Calculated properties

tetragonal thorium protactinium carbide (Th3PaC4) (P4/mmm)
functional: r²SCAN+rVV10
K_0: 145 GPa

Sr3W2O9 (C2/c)
functional: HSE06 hybrid DFT
n-type Fermi surface complexity factor N_v*K* from HSE06: 0.9
HSE06 electron effective mass along the lightest direction: 1.06 m₀
largest principal electron effective mass (HSE06): 2.24 m₀
smallest HSE06 direct gap between the first and second conduction bands near the band edge: 0.00 eV
assured electron complexity factor (HSE06): 0.9
assured HSE06 electron DOS effective mass: 1.28 m₀

rhombohedral lutetium nickel antimonide (Lu2NiSb2) (R3m)
functional: r2SCAN meta-GGA
modulus of rigidity (G): 52 GPa
tensile modulus: 130 GPa

Mg2Cd5Zn2S9 (C2)
functional: r²SCAN+rVV10
volume: 23 Å³ per atom

Ca4SmAsS4 (I4/m)
functional: r2SCAN meta-GGA
calculated density: 3.56 g cm⁻³
ΔE vs. competing phases: 51 meV atom⁻¹

tetragonal nickel manganese oxide (NiMn4O5) (I4/m)
functional: r²SCAN+U
formation enthalpy: -1.8 eV/atom

Hf2N (Pnnm), (110) surface
functional: r2SCAN meta-GGA
WF: 3.6 eV

tetragonal K2PdSi5S12 (P4/n), P_S center
functional: the study of a defect (r²SCAN, against HSE06's band edges, with one trapped carrier's self-interaction removed)
ΔH_f of the defect at E_F = E_VBM + E_g/2 in its most favorable growth limit: 1.66 eV
photon energy at the acceptor emission maximum: 1.61 eV

tetragonal MnNi intermetallic (I4_1/amd)
functional: r2SCAN meta-GGA
area-weighted mean surface energy from the Wulff construction: 2.12 J/m2
Wulff area fraction of the main facet family: 38 %
flatness of the equilibrium crystal habit: 1.04
elongation of the equilibrium crystal habit: 1
sphericity (Wulff construction): 0.96
formation energy of a 5 nm nanoparticle: -0.014 eV/atom

monoclinic potassium vanadium oxide (KV5O8) (C2/m)
functional: r2SCAN meta-GGA
calculated density: 4.26 g cm⁻³
ΔE vs. competing phases: 54 meV atom⁻¹
energy of cohesion: 5.88 eV/atom
N(E_F): 0.22 per eV per atom

CaScHf2N4 (Imma)
functional: r2SCAN meta-GGA
formation enthalpy: -1.9 eV/atom

orthorhombic ruthenium silicide (Ru5Si4) (Pnma)
functional: r2SCAN meta-GGA
calculated density: 9.01 g cm⁻³
ΔE vs. competing phases: 6 meV atom⁻¹
energy of cohesion: 6.15 eV/atom
N(E_F): 0.33 per eV per atom

tetragonal tantalum sulfide (Ta2S) (P4/nmm)
functional: r²SCAN+D4
formation enthalpy: -0.7 eV/atom

cubic lithium ruthenium aluminum silicide (LiRuAlSi) (F-43m)
functional: r2SCAN meta-GGA
formation enthalpy: -0.4 eV/atom

Ge2As2Te5 (P-3m1)
functional: rev-vdW-DF2
calculated density: 6.25 g cm⁻³
ΔE vs. competing phases: 7 meV atom⁻¹
expt.: density = 6.3 g/cm³ (trigonal, X-ray density)

monoclinic Bi31MoAs16S31Cl (Pm)
functional: r²SCAN+rVV10
formation enthalpy: -0.3 eV/atom

Na2B5C2N3 (C2221), neutral N vacancy, N-rich
functional: r2SCAN meta-GGA
formation energy E_f: 6.8 eV

monoclinic RhAsSe (P2_1)
functional: r²SCAN+rVV10
calculated density: 8.10 g cm⁻³
ΔE vs. competing phases: 19 meV atom⁻¹
energy of cohesion: 4.52 eV/atom
expt.: RhAsSe (pyrite-type derivative): density = 8.16 g/cm³ (298 K, X-ray density)

rhombohedral RbSc7Ta2B16O2 (R-3m)
functional: r²SCAN+rVV10
ΔE vs. competing phases: 55 meV atom⁻¹
N(E_F): 0.15 per eV per atom

orthorhombic ZnAl2SiN4 (Pmn2_1)
functional: HSE06 hybrid DFT
formation enthalpy: -1.2 eV/atom

tetragonal V2Re intermetallic (I4/mmm), H_i center
functional: r2SCAN meta-GGA
ΔM_tot of the cell on adding one H atom: 0.00 Bohr magnetons

monoclinic cesium titanium chloride (Cs2TiCl4) (C2/c)
functional: r²SCAN+U
maximum magnetic moment on an individual atom: 1.57 Bohr magnetons
volume magnetization μ_0M: 0.00 T
FM stabilisation energy against the most favourable competing order: -16 meV per magnetic atom

hexagonal praseodymium platinum antimonide (PrPtSb) (P-6m2), (10-12) slab
functional: r2SCAN meta-GGA
surface energy σ: 1.0 J/m2

tetragonal barium copper oxide (BaCu2O2) (I4_1/amd), (110) slab
functional: r²SCAN+rVV10
surface energy σ: 1.0 J/m2